Li7AlGe2P6 (space group P1) was studied in r2SCANh, where its formation energy equals -0.59 eV/atom. orthorhombic Ho3Fe4Ge4 (space group Immm, #71) was studied in r2SCAN meta-GGA, where its volume equals 17.4 Å³/atom. PtTiO4 (space group Cmmm) was studied in r2SCAN+U, where its density equals 7.95 g/cm³ and its energy above competing phases equals 12 meV/atom. trigonal ZnGaON (space group P3m1, #156) (temperature: 300, grain: 20) was studied in Boltzmann equation in r2SCAN, where its mean lattice thermal conductivity at 300 K by the Boltzmann equation in r2SCAN equals 72.10 W/(m K), its lattice thermal conductivity in its worst direction at 300 K by the Boltzmann equation in r2SCAN equals 63.13 W/(m K), its ratio of the best direction's lattice thermal conductivity to the worst's at 300 K by the Boltzmann equation in r2SCAN equals 1.21, its mean width of the phonons, as a share of their frequency, at 300 K by the Boltzmann equation in r2SCAN equals 0.74 %, its share of the lattice thermal conductivity that is tunnelling between modes at 300 K by the Boltzmann equation in r2SCAN equals 0.08 % and its mean lattice thermal conductivity in r2SCAN at 300 K in grains of 20 nm equals 10.9 W/(m K). Within r2SCAN meta-GGA, the (110) surface plane of cubic Y3AlB (space group Pm-3m, #221) is found to have a surface energy of 1.13 J/m2. Within r2SCAN+U, monoclinic Mg3WO6 (space group P2_1/c, #14) is found to have a calculated least direct gap of 3.48 eV. Within G0W0 from r2SCAN, Dy4Mg2HfZrO12 (space group P-1) (start: r²SCAN) (remark: 4f levels left out) is found to have a least direct gap by G0W0 from r2SCAN of 7.25 eV and an excess of the least direct gap over the band gap by G0W0 from r2SCAN of 0.25 eV. Within r2SCAN meta-GGA, monoclinic Ga4SnO8 (space group C2/m, #12) is found to have a density of 5.81 g/cm³, an energy above competing phases of 10 meV/atom and a cohesive energy of 4.90 eV/atom. monoclinic W4B3 (space group C2/m, #12) was studied in r2SCAN meta-GGA, where its shear modulus equals 159 GPa and its Young's modulus equals 412 GPa. Within r2SCAN meta-GGA, the (201) surface plane of monoclinic Ni3P2 (space group C2/m, #12) (NM calculation) is found to have a surface energy of 0.95 J/m2. monoclinic HgZn2Te3 (space group Cc, #9) was studied in HSE06 with independent particles, where its electronic permittivity by independent particles on HSE06's bands equals 7.93 and its absorption coefficient at 248 nm on HSE06's bands equals 89.28 per μm. LaIr4Sn2GeSb9 (space group P1) (temperature: 300, bands: hse06, carriers: electrons, doping: 19) was studied in strained cells' stresses (r2SCAN+rVV10), where its longitudinal modulus, as AMSET was given it equals 202 GPa. Within r2SCAN meta-GGA, orthorhombic Sc3Bi2Se (space group Fddd, #70) is found to have a calculated band gap of 0.00 eV. tetragonal BaCu2O2 (space group I4_1/amd, #141) (temperature: 300, grain: 50) was studied in Boltzmann equation in PET-MAD, on a structure that the potential relaxed and DFT didn't, where its mean lattice thermal conductivity at 300 K by the Boltzmann equation in a learned potential equals 2.48 W/(m K), its lattice thermal conductivity in its best direction at 300 K by the Boltzmann equation in a learned potential equals 2.80 W/(m K), its lattice thermal conductivity in its worst direction at 300 K by the Boltzmann equation in a learned potential equals 1.84 W/(m K), its ratio of the best direction's lattice thermal conductivity to the worst's at 300 K by the Boltzmann equation in a learned potential equals 1.52, its mean lattice thermal conductivity with one isotope of each element at 300 K by the Boltzmann equation in a learned potential equals 2.49 W/(m K) and its mean width of the phonons, as a share of their frequency, at 300 K by the Boltzmann equation in a learned potential equals 4.66 %. Within r2SCAN+rVV10, Ag2ZnSnTe4 (space group I-4) is found to have a volume of 31.6 Å³/atom. The (101) surface plane of orthorhombic Ca8Mg2NiPt (space group Imm2, #44) was studied in learned potential, on a structure that it relaxed and DFT didn't, where its adsorption energy of H by a learned potential, on a structure that it relaxed and DFT didn't equals -0.69 eV. Within r2SCAN+rVV10, for the best-conducting or the mean polarisation, hexagonal BiTaS2 (space group P6_3/mmc, #194) (remark: above a zero of ε1 at 2.47 eV that is too damped to count) is found to have an energy of the lowest plasmon for the best-conducting or the mean polarisation of 19.96 eV. Within r2SCAN meta-GGA, the (100) surface of Sc2Si3 (space group Fdd2) is found to have a surface energy of 1.14 J/m2. Within phonons at Γ and the response to a field (r2SCAN+rVV10), Sn2TeSe (space group P21/m) (temperature: 900, carriers: electrons, doping: 19) is found to have a static permittivity, as AMSET was given it of 34.1 and a polar phonon's effective energy of 19 meV. orthorhombic Zn3Te2S (space group Cmc2_1, #36) was studied in DD-RSH-CAM with spin-orbit coupling, where its calculated excess of the least direct gap over the band gap by DD-RSH-CAM equals 0.00 eV. The (01-18) surface plane of rhombohedral BiIrSe2 (space group R-3m, #166) was studied in r2SCAN+rVV10, where its work function equals 4.88 eV. Within r2SCAN, for the best-conducting or the mean polarisation, tetragonal Zr9Ru (space group P4/m, #83) (remark: above a zero of ε1 at 2.21 eV that is too damped to count) is found to have an energy of the lowest plasmon for the best-conducting or the mean polarisation of 16.34 eV. Experiment gives Zr (α (hcp), P63/mmc) a mean surface energy of 1.9 J/m². Within r2SCAN+D4, the (0001) surface plane of omega-zirconium is found to have a surface energy of 2.01 J/m2. Within r2SCAN meta-GGA, orthorhombic Ir2Te3 (space group Pbcn, #60) is found to have a density of 11.33 g/cm³, a cohesive energy of 4.47 eV/atom and a states at Fermi level of 0.07 per eV per atom.